tetragonal Ti3B2 (space group P4/mbm) by r2SCAN => lattice parameter a 6.034 Å, c-axis length 3.225 Å
hexagonal Y2RuFe3 (space group P6_3/mmc), point defect Zr_{Y}, with 8.33% zirconium by PBEsol => lattice parameter a 5.023 Å, c-axis length 8.532 Å, average bond length at the dopant site (16 nearest neighbors) 2.984 Å, ΔV/V (per-atom volumes) -0.633 %
cubic NiCd3 (space group Pm-3m), point defect Au_{Cd}, with 4.17% gold by PBEsol => lattice parameter a 4.086 Å, average bond length at the dopant site (12 nearest neighbors) 2.870 Å, ΔV/V (per-atom volumes) -0.635 %
rhombohedral Cd4HgSe2Te3 (space group R3m) by HSE06 => lattice parameter a 4.526 Å, c-axis length 55.40 Å, ρ 6.036 g cm⁻³, mean nearest-neighbor separation 2.735 Å, shortest interatomic contact 2.661 Å
TiN (titanium mononitride), point defect Sc_{Ti}, with 12.5% scandium by r2SCAN => lattice parameter a 4.270 Å, average bond length at the dopant site (6 nearest neighbors) 2.171 Å, ΔV/V (per-atom volumes) 2.143 %
monoclinic Ge4Si3C (space group Cm) by r2SCAN => lattice parameter a 6.534 Å, lattice constant b 3.772 Å, c-axis length 12.51 Å, ρ 4.231 g cm⁻³, mean nearest-neighbor separation 2.219 Å, mean Ge–neighbor distance (4 nearest neighbors) 2.347 Å
GaN (gallium(III) nitride), point defect Ti_{Ga}, site fraction 1/24 by r2SCAN => lattice parameter a 3.192 Å, c-axis length 5.189 Å
FeGe2 (space group I4/mcm), As substituting for Ge, 1 in 16 by r2SCAN => lattice parameter a 5.930 Å, c-axis length 4.930 Å, average bond length at the dopant site (15 nearest neighbors) 2.926 Å, ΔV/V (per-atom volumes) 0.432 %
orthorhombic LaYNi2Ge4 (space group Amm2) by r2SCAN => lattice parameter a 4.184 Å, lattice constant b 4.217 Å, c-axis length 16.74 Å, ρ 7.149 g cm⁻³, mean nearest-neighbor separation 2.547 Å, shortest interatomic contact 2.280 Å
trigonal Al2NP (space group P3m1), point defect Sn_{P} (site 2 of 2), site fraction 1/8 by r2SCAN => lattice parameter a 3.451 Å, c-axis length 11.77 Å, average bond length at the dopant site (4 nearest neighbors) 2.597 Å, ΔV/V (per-atom volumes) 1.035 %
rhombohedral Fe3C (triiron carbide) (space group R-3c), point defect B_{C}, site fraction 1/8 by PBEsol => lattice parameter a 4.567 Å, c-axis length 12.85 Å, average bond length at the dopant site (6 nearest neighbors) 1.939 Å, ΔV/V (per-atom volumes) 0.630 %
monoclinic HfTi3Ge2Si6 (space group C2) by r2SCAN => lattice parameter a 4.913 Å, lattice constant b 8.433 Å, c-axis length 8.667 Å
monoclinic La6GeSe5 (space group C2/m), point defect P_{Se} (site 3 of 3), site fraction 1/15 by r2SCAN => lattice parameter a 7.525 Å, lattice constant b 13.03 Å, c-axis length 7.522 Å, average bond length at the dopant site (6 nearest neighbors) 2.996 Å, ΔV/V (per-atom volumes) -0.136 %
triclinic In3AsS3 (space group P1), point defect Sn_{As}, site fraction 1/4 by r2SCAN => lattice parameter a 4.024 Å, lattice constant b 7.278 Å, c-axis length 7.304 Å, average bond length at the dopant site (4 nearest neighbors) 2.764 Å, ΔV/V (per-atom volumes) 2.706 %
rhombohedral Ga2Al3BN6 (space group R3), point defect Hg_{Ga} (site 2 of 2), site fraction 1/8 by r2SCAN => lattice parameter a 5.303 Å, c-axis length 14.82 Å, average bond length at the dopant site (4 nearest neighbors) 2.212 Å, ΔV/V (per-atom volumes) 1.800 %
CdHgZn3Te5 (space group R3m) by HSE06 => lattice parameter a 4.458 Å, c-axis length 54.89 Å, ρ 6.048 g cm⁻³, mean nearest-neighbor separation 2.707 Å, shortest interatomic contact 2.657 Å
trigonal Sc2In3Ga3N8 (space group P3m1), point defect B_{Ga} (site 1 of 3), site fraction 1/12 by r2SCAN => lattice parameter a 3.408 Å, c-axis length 21.71 Å, ΔV/V (per-atom volumes) -0.348 %
rhombohedral Y8CSe3S4 (space group R-3m), point defect La_{Y} (next to 3 S and 3 Se), site fraction 1/16 by r2SCAN => lattice parameter a 7.968 Å, c-axis length 19.27 Å, average bond length at the dopant site (6 nearest neighbors) 2.898 Å, ΔV/V (per-atom volumes) 1.423 %
orthorhombic CaCu2O3 (space group Pmmn), point defect Pd_{Cu}, site fraction 1/16 by r2SCAN (remark: doubtful: the k-mesh, or the interpolation on it, may be too coarse) => lattice parameter a 4.089 Å, lattice constant b 10.10 Å, c-axis length 3.572 Å
delafossite copper(I) gallium oxide by HSE06 => lattice parameter a 2.984 Å, c-axis length 17.17 Å [observed: a = 2.98 Å (delafossite)]
Ag4Al3 (space group Cm) by r2SCAN => lattice parameter a 12.15 Å, lattice constant b 2.951 Å, c-axis length 6.926 Å, ρ 7.386 g cm⁻³, mean nearest-neighbor separation 2.760 Å, angle between the a and c axes of the conventional cell 112.0 deg
B2 VTc, point defect Cd_{Tc}, site fraction 1/16 by r2SCAN => lattice parameter a 3.017 Å, average bond length at the dopant site (8 nearest neighbors) 2.691 Å, ΔV/V (per-atom volumes) 1.157 %
hexagonal TiMoS2Te2 (space group P-6m2), point defect W_{Mo}, site fraction 1/4 by rev-vdW-DF2 => lattice parameter a 3.437 Å, c-axis length 12.70 Å, average bond length at the dopant site (6 nearest neighbors) 2.722 Å, ΔV/V (per-atom volumes) 0.131 %
RhClI2, point defect Te_{I} in a sheet, site fraction 1/16 by HSE06 => lattice parameter a 6.728 Å, lattice constant b 11.16 Å, z_max − z_min of the atomic positions 3.083 Å, average bond length at the dopant site (2 nearest neighbors) 2.555 Å, ΔA_atom/A_atom -0.075 %
TiNbSi (space group P31m), Mo substituting for Ti, 1 in 9 by r2SCAN => lattice parameter a 6.814 Å, c-axis length 3.534 Å, average bond length at the dopant site (12 nearest neighbors) 2.830 Å, ΔV/V (per-atom volumes) -0.281 %
orthorhombic GaAl3N2Sb2 (space group Cmm2), point defect Ge_{Sb}, site fraction 1/8 by r2SCAN => lattice parameter a 6.234 Å, lattice constant b 8.251 Å, c-axis length 5.752 Å, average bond length at the dopant site (5 nearest neighbors) 2.636 Å, ΔV/V (per-atom volumes) -2.061 %
triclinic PbSn2ZnSe2S2 (space group P1) by PBEsol => lattice parameter a 4.060 Å, lattice constant b 6.826 Å, c-axis length 7.915 Å, ρ 5.940 g cm⁻³, mean nearest-neighbor separation 2.549 Å, average S nearest-neighbor distance 2.496 Å
tetragonal Ta3Cu2 (space group I4/mmm) by r2SCAN => lattice parameter a 3.259 Å, c-axis length 14.65 Å
orthorhombic ScPdAg (space group Cmcm) by r2SCAN => lattice parameter a 3.502 Å, lattice constant b 13.87 Å, c-axis length 4.326 Å
cubic Cu3AsS4 (space group P-43m), point defect Sb_{As}, site fraction 1/4 by r2SCAN => lattice parameter a 5.285 Å, average bond length at the dopant site (4 nearest neighbors) 2.450 Å, ΔV/V (per-atom volumes) 1.649 %
rhombohedral Pt2Cu4Al9 (space group R3), point defect Au_{Pt} (site 2 of 2), site fraction 1/4 by r2SCAN => lattice parameter a 7.225 Å, c-axis length 15.14 Å, average bond length at the dopant site (11 nearest neighbors) 2.703 Å, ΔV/V (per-atom volumes) 0.636 %
orthorhombic Pd7PbAs2 (space group Fmmm) by PBEsol => lattice parameter a 5.700 Å, lattice constant b 5.702 Å, c-axis length 20.23 Å, ρ 11.14 g cm⁻³, mean nearest-neighbor separation 2.559 Å, mean Pb–neighbor distance (12 nearest neighbors) 2.886 Å